Calculations on a (001)-oriented ordered MgW0.5Mo0.5N2 surface [Pbcm] with DFT-r2SCAN yield an ionization potential (IP) of 3.6 eV.

Calculations on KNd2CuS4 [Cmcm] with DFT-r2SCAN yield a compression modulus of 52 GPa.

Calculations on Ca2Ta3N6 [C2/m] with DFT-r2SCAN yield a magnetic moment per atom of 0.0 μB/atom.

Calculations on Zn2FeRu(P2O7)2 [P-1] with r²SCAN+rVV10 yield a shear elastic modulus of 56 GPa and a Young's modulus of 148 GPa.